Calculations on a nanosheet of ordered InSe0.75S0.25 (space group Pm) (2 layers) with HSE06+D3 yield a mean distance to the nearest neighbour of 2.600 Å, a height between the outermost atoms of 13.94 Å and a mean spacing of the layers of 8.559 Å.
With r²SCAN, we obtain for the (10-10) surface of SrLa2 (space group P-3m1) (13.1 Å film) a mean distance to the nearest neighbour of 3.652 Å, a distance between the film's outermost nuclei of 11.10 Å and a shortest distance between two atoms of 3.486 Å.
With r²SCAN, we obtain for the (110) face of Fe-Pt-Pd compound Fe5Pt4Pd (space group P4/mmm) (7.6 Å film) a mean distance to the nearest neighbour of 2.625 Å, a distance between the film's outermost nuclei of 5.979 Å and a shortest distance between two atoms of 2.564 Å.
Calculations on the (100) surface of Y2Pt2In (space group P4/mbm) (15.4 Å film) with r²SCAN yield a mean distance to the nearest neighbour of 2.853 Å, a distance between the film's outermost nuclei of 14.10 Å and a shortest distance between two atoms of 2.799 Å.
Calculations on a (11-20)-oriented AsCTi2 surface (space group R-3m) (7.9 Å film) with r²SCAN yield a mean distance to the nearest neighbour of 2.214 Å, a distance between the film's outermost nuclei of 7.285 Å and a shortest distance between two atoms of 2.041 Å.
With PBEsol, we obtain for the (100) face of Au-Al compound Au8Al (space group C2/m) (17.6 Å film) a mean distance to the nearest neighbour of 2.773 Å, a distance between the film's outermost nuclei of 15.93 Å and a shortest distance between two atoms of 2.647 Å.
With PBEsol, we obtain for a thin film exposing the (100) face of Mn2AlSi (manganese aluminum silicide) (about 8 Å thick (on the ordered crystal's own axes), with Ga for the outermost Al) a mean distance to the nearest neighbour of 2.499 Å, a height between the outermost atoms of 6.279 Å and a distance from a replaced site to the nearest atom of the rest of the film of 2.558 Å.
With HSE06, we obtain for the (11-20) face of KIrF6 (potassium iridium fluoride) (space group R-3m) (3.8 Å film) a mean distance to the nearest neighbour of 1.987 Å, a distance between the film's outermost nuclei of 2.560 Å and a shortest distance between two atoms of 1.869 Å.
Calculations on the (0001) face of BaMo3Se3 (barium molybdenum selenide) (space group P63/m) (11.2 Å film) with r²SCAN yield a mean distance to the nearest neighbour of 2.697 Å, a distance between the film's outermost nuclei of 9.133 Å and a shortest distance between two atoms of 2.439 Å.
Calculations on the (110) face of Sr-Ni-In compound SrNiIn4 (space group Cmcm) (4.3 Å film) with r²SCAN yield a mean distance to the nearest neighbour of 2.718 Å, a distance between the film's outermost nuclei of 3.078 Å and a shortest distance between two atoms of 2.548 Å.
With PBEsol, we obtain for the (100) face of SrMnGe (strontium manganese germanide) (space group P4/nmm) (6.0 Å film) a mean distance to the nearest neighbour of 2.634 Å, a distance between the film's outermost nuclei of 4.849 Å and a shortest distance between two atoms of 2.370 Å.
Calculations on the (100) face of Sr-Pt-Zn compound SrPtZn (space group P4/nmm) (8.7 Å film) with r²SCAN yield a mean distance to the nearest neighbour of 2.745 Å, a distance between the film's outermost nuclei of 6.574 Å and a shortest distance between two atoms of 2.531 Å.
Calculations on the (11-20) face of PdAuSnSb (palladium gold tin antimonide) (space group P3m1) (4.2 Å film) with r²SCAN yield a mean distance to the nearest neighbour of 2.651 Å, a distance between the film's outermost nuclei of 2.825 Å and a shortest distance between two atoms of 2.620 Å.
Calculations on a (100)-oriented AsCeORu surface (space group P4/nmm) (6.1 Å film) with PBEsol yield a mean distance to the nearest neighbour of 2.308 Å, a distance between the film's outermost nuclei of 4.224 Å and a shortest distance between two atoms of 2.208 Å.
With r²SCAN, we obtain for the (110) face of Ti-W-Ni compound Ti3WNi2 (space group P4/mmm) (8.7 Å film) a mean distance to the nearest neighbour of 2.486 Å, a distance between the film's outermost nuclei of 6.609 Å and a shortest distance between two atoms of 2.413 Å.
Calculations on the (10-10) surface of Pt2PdSn6 (space group P-3m1) (7.9 Å film) with PBEsol yield a mean distance to the nearest neighbour of 2.704 Å, a distance between the film's outermost nuclei of 6.433 Å and a shortest distance between two atoms of 2.612 Å.
Calculations on the (010) face of Cu2HfS3 (copper hafnium sulfide) (space group P21/m) (5.5 Å film) with r²SCAN yield a mean distance to the nearest neighbour of 2.266 Å, a distance between the film's outermost nuclei of 4.311 Å and a shortest distance between two atoms of 2.196 Å.
With HSE06, we obtain for the (110) face of BaCuAs (barium copper arsenide) (space group I41md) (7.8 Å film) a mean distance to the nearest neighbour of 2.663 Å, a distance between the film's outermost nuclei of 6.370 Å and a shortest distance between two atoms of 2.357 Å.
With r²SCAN, we obtain for the (001) face of Ni-Cu compound Ni2Cu (space group I41/amd) (20.9 Å film) a mean distance to the nearest neighbour of 2.448 Å, a distance between the film's outermost nuclei of 19.31 Å and a shortest distance between two atoms of 2.395 Å.
With r²SCAN, we obtain for the (11-20) surface of InAu2Sb (space group P-6m2) (6.5 Å film) a mean distance to the nearest neighbour of 2.763 Å, a distance between the film's outermost nuclei of 4.651 Å and a shortest distance between two atoms of 2.705 Å.
Calculations on the (010) face of FrAgS (francium silver sulfide) (space group Cmcm) (13.7 Å film) with r²SCAN yield a mean distance to the nearest neighbour of 2.779 Å, a distance between the film's outermost nuclei of 14.06 Å and a shortest distance between two atoms of 2.347 Å.
With HSE06, we obtain for a (010)-oriented ordered In0.5Ga0.5N surface (space group Pmc21) (11.6 Å film) a mean distance to the nearest neighbour of 1.980 Å, a distance between the film's outermost nuclei of 9.318 Å and a shortest distance between two atoms of 1.928 Å.
With r²SCAN, we obtain for a (110)-oriented L21 GeRu2Ti surface (8.5 Å film) a mean distance to the nearest neighbour of 2.546 Å, a distance between the film's outermost nuclei of 6.600 Å and a shortest distance between two atoms of 2.499 Å.
With PBEsol, we obtain for the (010) face of HgGa2Se2 (mercury gallium selenide) (space group C2/m) (3.7 Å film) a mean distance to the nearest neighbour of 2.541 Å, a distance between the film's outermost nuclei of 1.982 Å and a shortest distance between two atoms of 2.330 Å.